Simulation summary

## tetragonal Ir2CoAl2 in I4/mmm
TASK results
electronic DOS in a window of about ±0.2 eV centered on the Fermi energy: 0.752 states/eV per atom
spin polarisation of the electronic states near the Fermi level: -56.60 %
largest atomic spin magnetic moment: 2.198 μ_B